Calculated properties

Crystal  Space group  Theory  Result  experimental value
Ga1 Na1 Te2  Pna21, No. 33  r²SCAN+rVV10  calculated lowest direct bandgap 2.10 eV  -
lithium hydroxide  I41/acd, No. 142  HSE  calculated lowest direct bandgap 6.60 eV; density ρ 1.72 g/cc  LiOH (tetragonal, P4/nmm): density 1.45 g/cm³
Na2 Nb3 O9 Rb1  P3c1, No. 158  HSE  calculated lowest direct bandgap 3.89 eV  -
B3 K1 Na2 O6  C2/c, No. 15  HSE  calculated lowest direct bandgap 5.96 eV  -
Hg2MoTe2O8  C2/c  r²SCAN  calculated lowest direct bandgap 2.74 eV; calculated E_gap with SO coupling 2.41 eV  -
Ba2 Li2 Mo1 O6  C2/m, No. 12  r²SCAN  calculated lowest direct bandgap 2.83 eV  -
LiAuAs2I8  P2  HSE  calculated lowest direct bandgap 2.59 eV  -
sodium magnesium phosphate  Pca21, No. 29  r²SCAN+rVV10  calculated lowest direct bandgap 5.27 eV  -
Ba2 O6 Sr1 W1  C2/m, No. 12  HSE  calculated lowest direct bandgap 4.45 eV  -
Ca3AsN  Pnma  HSE  calculated lowest direct bandgap 1.70 eV  -
scandium bromide  P63/mcm, No. 193  HSE  calculated lowest direct bandgap 3.07 eV  ScBr3 (R-3): optical gap 3.5 eV (p to d band edge, approximate, optical absorption)
Ca1 F4 Pd1  I4/mcm, No. 140  HSE  calculated lowest direct bandgap 3.43 eV  -
SbSI  Pnma  HSE06+D3  calculated lowest direct bandgap 2.32 eV; density ρ 5.59 g/cc; signed distance to the hull of all other phases (positive above) -47 meV/atom  smallest direct gap 1.88 eV (paraelectric, along c, 298 K, E parallel to c, absorption edge), density 5.33 g/cm³ (308 K, X-ray)
Ba2CaO2I2  I4/mmm  HSE  calculated lowest direct bandgap 4.49 eV  -
CsAsO2  P-4  r²SCAN  calculated lowest direct bandgap 3.87 eV  -
SiAsH  P3m1  HSE  calculated lowest direct bandgap 3.67 eV  -
Li2BiInTe4  I-42m  HSE  calculated lowest direct bandgap 1.58 eV  -
B2 Be1 Li1 N3  Cmcm, No. 63  HSE  calculated lowest direct bandgap 4.79 eV  -
β-HfNBr  R-3m  HSE  calculated lowest direct bandgap 3.49 eV  -
Hg2 S8 Sn3  R-3m, No. 166  HSE  calculated lowest direct bandgap 1.59 eV  -
calcium chlorite  C2/m, No. 12  r²SCAN  calculated lowest direct bandgap 2.90 eV  -
potassium metathioborate  R-3c, No. 167  HSE  calculated lowest direct bandgap 3.76 eV  -
Br2 Hg1 Se2 Zn2  P-4m2, No. 115  HSE  calculated lowest direct bandgap 2.02 eV  -
Br4 Cs2 Sr1  I-42d, No. 122  r²SCAN+rVV10  calculated lowest direct bandgap 4.62 eV  -